Simulation summary

## AuCu4Mg3Zn (Fmm2, No. 42)
r2SCAN+SOC results
electronic density of states near the Fermi level (within about 0.2 eV): 0.283 states/eV per atom

## GeNi3Te2 (P63/mmc, No. 194)
vdW-DF3-opt2 results
electronic density of states near the Fermi level (within about 0.4 eV): 0.601 states/eV per atom

## CaNiO2 (P4/mmm), at 4 GPa
PBEsol results
remark: doubtful
mean Fermi speed: 2.479 10⁵ m/s
degree of spin polarisation around EF: -48.86 %
maximum site-projected spin moment: 0.334 μB

## Rb3KIn4As4H4 (R3m)
HSE06 results
CBM effective mass: 0.11 m0

## Pd2RuSi4Zr (Pm, No. 6)
OFR2 results
remark: doubtful: it includes the strain energy of another functional's geometry
formation enthalpy: -0.5 eV per atom

## LiICl2 (P63/mmc)
r2SCAN results
CBM effective mass: 0.56 m0

## B3P2As (Pmm2)
evGW@r2SCAN results
calculated lowest direct bandgap: 2.059 eV

## Mn4TiW (F-43m, No. 216)
MACE-MPA-0 (machine-learned potential) results
bulk modulus B: 202 GPa

## Na2ScInCl6 (R3), R3 order with 38% unlike pairs
SevenNet-0 (machine-learned potential) results
cell volume per atom: 28 Å³ per atom

## GaInN4Sc2 (Ima2, No. 46)
PET-OMat-S (machine-learned potential) results
energy relative to the ordered Amm2 structure: -12.74 meV atom⁻¹

## Co2Ge3Nb3W (Amm2, No. 38)
SevenNet-l3i5 (machine-learned potential) results
lowest q = 0 optical phonon frequency ν_opt (minus sign if imaginary): 85.26 1/cm

## ErKO2 (R-3m, No. 166), +1.6% [0001] uniaxial strain, lateral dimensions fixed
PET-OMat-S (machine-learned potential) results
ΔE vs. the undeformed cell: 1.760 meV atom⁻¹
uniaxial normal stress (compression negative): 2.176 GPa